Simulation summary

Crystal, Symmetry, Theory, Remark, "log10 of the H tracer diffusion coefficient (or its upper bound) at 600 K with 2% H vacancies, from MD with a DFT-corrected potential [cm²/s]", "log₁₀ σ_H (ionic, 600 K, 2% of H sites vacant, value or upper limit) [log₁₀ of S/cm]"
H6 Ir1 Mg1 Na1, F-43m, "PET-MAD corrected by r²SCAN, by classical dynamics", an upper limit, -8.10, -2.77